At the SevenNet-l3i5 (machine-learned potential) level, CsAg₂Cl₃ (Cmcm) shows a Debye temperature ΘD from the average sound velocity of 108.5 K.
According to r2SCAN meta-GGA, niobium(IV) carbide (Amm2) has a compression modulus of 279 GPa. In the lab, NbC (Fm-3m) shows a bulk modulus of 320 GPa (298 K, isothermal).
At the r2SCAN meta-GGA level, HfZrRuCo(110) (F-43m) (6.7 Å slab) shows a work function of 4.2 eV.
At the r2SCAN+D3(BJ) level, neutral antisite Mo on the Ti sublattice (Mo_{Ti}) (site 1 of 2) in Ti₂WMoS₈ (Pmm2) (24 atoms per supercell) shows an average outward breathing displacement of the defect's nearest neighbours of -0.015 Å and a maximum host-atom displacement of 0.038 Å.
According to HSE06 hybrid DFT, Ta replacing Ti (Ta_{Ti}) (site 3 of 3) in Ti₃VAl₂C₂ (P-3m1) (16.7% Ta-doped) has a DOS near EF (about ±0.4 eV) of 0.287 states/eV per atom.
According to DFT (PBEsol), RhCo₅Ni₂ (Pmmn) has an a of 4.029 Å, a unit-cell edge length b of 10.02 Å, a cell length c of 4.316 Å, a ρ of 9.819 g/cc, a nearest-neighbor distance averaged over all atoms of 2.447 Å and a shortest nearest-neighbor distance of 2.429 Å.
At the HISS level, a (10-10)-oriented film of MoVC₂ (~10 Å thick, outermost C replaced by B) shows a work function of 4.9 eV.
At the BEEF-vdW level, the neutral Se vacancy (V_{Se}) (site 1 of 3) in HfTaSe₃Te (P3m1) (24-atom simulation cell, with respect to the elemental phases) (remark: doubtful: it includes the strain energy of another functional's geometry) shows a ΔEf of 3.6 eV.
According to OFR2, neutral antisite Si on the Ni sublattice (Si_{Ni}) in SrNi₂Si₂N (I4/mmm) (30 atoms per supercell) has a DOS near EF (about ±0.4 eV) of 0.344 states/eV per atom.
According to GAM, ZnLuGaSeTe₃ (P1) has a volume of 35 Å3/atom.
At the r2SCAN+D3(BJ) level, corundum-type vanadium trioxide(10-11) (R-3c) (4.0 Å slab) shows a DOS near EF (about ±0.2 eV) of 0.250 states/eV per atom, a spin polarisation of the electronic states near the Fermi level of 99.01 % and a maximum local spin moment of 1.313 μB.
According to MGGAC, Sn replacing Nb (Sn_{Nb}) in palmierite-type Ba₃Nb₂O₈ (site fraction 1/4) has a total spin magnetic moment of the cell of 1.032 μB and a maximum local spin moment of 0.260 μB.
At the r2SCAN meta-GGA level, P substituting for O (site 1 of 5) in Sr4Ti4O11 (Pmm2) (1 in 22) shows a DOS near EF (about ±0.4 eV) of 0.259 states/eV per atom, a spin polarisation of the electronic states near the Fermi level of 55.94 %, a total spin magnetic moment of the cell of 2.989 μB and a maximum local spin moment of 0.533 μB.
At the vdW-DF-C09 level, Sb replacing Se (Sb_{Se}) (site 2 of 5) in Cd₄Zn₂Se₅Te (P3m1) (site fraction 1/15) (remark: doubtful: it includes the strain energy of another functional's geometry) shows a substitution energy E_sub of 2.1 eV.
According to DFT (PBEsol), a (110)-oriented film of Sc₅GeS₄ (≈12-Å-thick layer, film plane {210} in the underlying cubic frame, outermost Sc exchanged for Lu) has a calculated band gap of 0.0 eV.
At the DFT-LDA level, Zr2TiSnS2Se6 (P1) (remark: doubtful: it includes the strain energy of another functional's geometry) shows a ΔH_mix relative to ZrSnSSe₃ (Cm) and ZrTiSSe₃ (Cm) of 9.970 meV/atom.